Computed values

RPBE+D4 gives Si at the coincidence interface of Mo(110) with two sheets of graphene (one solute atom per 1.12 nm², matched at 16:22 surface cells, rotated by 6.2°, graphene strained by -0.1% and -2.6%) (remark: the same calculation in r2SCAN missed its lab check; an idealized interface, with no sites tried inside the graphene; its dispersion energy is unsure; its electronic state is unsure) a Rice-Wang change in the work of separation per solute atom (negative if embrittling) (solute on the Mo fracture surface) of -0.21 eV. transition-state theory on PBEsol gives Na_1 on Rh(111) (remark: the same calculation in r2SCAN+rVV10 missed its lab check on barriers; only a scale, as the barrier is under 3 kT) a rate per path of hopping in the easiest direction (25 °C) of 6.2e+11 s⁻¹, a rate per path of hopping in the easiest direction (100 °C) of 6.9e+11 s⁻¹, a rate per path of hopping in the easiest direction (250 °C) of 7.9e+11 s⁻¹ and a rate per path of hopping in the easiest direction (400 °C) of 8.5e+11 s⁻¹. r2SCAN+rVV10//rev-vdW-DF2 gives the step NH2* + O* → NH* + OH* on the η2-CuAl(001) surface terminated by Al/Cu (setting b < c < a) (remark: not checked against measurements) a reaction energy (each species adsorbed separately) of 0.81 eV. PW6B95-D3(BJ)//ωB97X-D3(BJ) gives the exchange reaction SiH2I2(g) + SnCl4(g) → SiHClI2(g) + SnHCl3(g) (remark: not checked against measurements) a reaction enthalpy at 298 K of -19.3 kJ/mol.